DFT results

## ordered NbS0.5Se0.5Te (space group No. 156)
RPA@r2SCAN results
formation energy: -0.8 eV per atom

## Ca2AgAuAs2 (space group No. 187)
DFT-LDA results
remark: doubtful: it includes the strain energy of another functional's geometry
formation energy: -0.8 eV per atom

## Ag8SF6 (space group R-3)
r2SCAN meta-GGA results
formation energy: -1.0 eV per atom

## In2CF2 (space group No. 166)
rev-vdW-DF2 results
formation energy: -0.8 eV per atom

## Mo2Ge (space group No. 162)
r2SCAN meta-GGA results
formation energy: 0.4 eV per atom

## Lu3ZnN (space group P4/mmm)
DFT (PBEsol) results
formation energy: -0.8 eV per atom

## Ga4B3Sb7 (space group No. 146)
HSE06 hybrid DFT results
formation energy: 0.1 eV per atom

## Ca8BiPTe4Br2 (space group No. 21)
HSE06 hybrid DFT results
formation energy: -1.7 eV per atom